## Sc4Zr3S12 (space group P2/m, no. 10)
r2SCAN results
cell volume per atom: 22.6 Å³ per atom

## MnBiAs2 (space group Fd-3m, no. 227)
r2SCAN results
cell volume per atom: 22.2 Å³ per atom